{"formula": "YMn4Fe8", "sg": "I4/mmm", "xc": "DFT-r2SCAN", "nearest neighbours (Mn–Mn) [Å]": 2.35, "nearest neighbours (Fe–Fe) [Å]": 2.41, "nearest neighbours (Mn–Fe) [Å]": 2.47, "nearest neighbours (Y–Fe) [Å]": 3.11}
{"formula": "Li4(O2)9", "sg": "P21/c", "xc": "DFT-r2SCAN", "formation energy [eV/atom]": -0.5}
{"formula": "Sr3Mn2GaO9", "sg": "P-3m1", "xc": "DFT-HSE06", "calculated band gap [eV]": 0.0}
{"formula": "Mg5AgAu2", "sg": "Pbam", "xc": "DFT-r2SCAN", "electrons per atom (filled shells, Ag 4d)": 9.9, "band centre from the Fermi level (filled shells, Ag 4d) [eV]": -5.58, "electrons per atom (filled shells, Au 5d)": 9.8, "band centre from the Fermi level (filled shells, Au 5d) [eV]": -5.02}
{"formula": "PmAlH6", "sg": "R-3m", "xc": "DFT-r2SCAN", "nearest neighbours (Al–H) [Å]": 1.71, "nearest neighbours (Pm–H) [Å]": 2.36}
{"formula": "Ag2VO2(AsO4)", "sg": "P-1", "xc": "DFT-r2SCAN", "calculated least direct gap [eV]": 1.73}
{"formula": "Nb3Ni5Sb5", "sg": "C2", "xc": "DFT-r2SCAN", "elastic constant (C11) [GPa]": 195, "elastic constant (C12) [GPa]": 83.4, "elastic constant (C13) [GPa]": 78.2, "elastic constant (C22) [GPa]": 216, "elastic constant (C23) [GPa]": 82.5, "elastic constant (C33) [GPa]": 212}
{"formula": "YPaGe2O8", "sg": "I-4m2", "xc": "DFT-r2SCAN", "mean Bader basin volume (Y) [Å³]": 11.8, "mean Bader basin volume (Pa) [Å³]": 14.7, "mean Bader basin volume (Ge) [Å³]": 8.0, "mean Bader basin volume (O) [Å³]": 14.5}